Calculated properties

r2SCAN+rVV10 with HSE06 band edges run on monoclinic Mg₃Te₂Se [Cc], Seᵢ, growth conditions most conducive to defect formation finished: defect formation energy at mid-gap = 2.00 eV
r2SCAN with HSE06 band edges run on monoclinic CdGeAsP [Cc], Tm_Cd, growth conditions most conducive to defect formation (remark: further charges may be stable) finished: defect formation energy at mid-gap = 1.81 eV
r2SCAN with HSE06 band edges run on monoclinic Ba₂WO₃F₄ [Cc], N_O, lattice site 4a (0.37 0.06 0.79), growth environment most favourable for its incorporation (remark: further charges may be stable) finished: defect formation energy at mid-gap = 2.43 eV
r2SCAN+rVV10 with HSE06 band edges run on trigonal LiCaYBr₆ [P3̄1c], O_Br, growth conditions most conducive to defect formation finished: defect formation energy at mid-gap = 1.57 eV
r2SCAN with HSE06 band edges run on rhombohedral CdZn₄Se₅ [R3m], Hᵢ, growth conditions most conducive to defect formation finished: defect formation energy at mid-gap = 1.85 eV
r2SCAN with HSE06 band edges run on tetragonal Li₅La₅Si₄N₁₂ [P4̄b2], Li_La, 2d (0, 0.5, 0.5), growth limit minimizing the defect's ΔH_f (remark: further charges may be stable) finished: defect formation energy at mid-gap = 2.30 eV
r2SCAN with HSE06 band edges run on olivine-type Mg₂GeSe₄, F_Se, 8d site (0.17, 0.52, 0.25), growth conditions most favorable to the defect finished: defect formation energy at mid-gap = 1.87 eV
r2SCAN with HSE06 band edges run on tetragonal Al₄C₂SeS [I4̄], F_S, growth conditions most conducive to defect formation finished: defect formation energy at mid-gap = 0.89 eV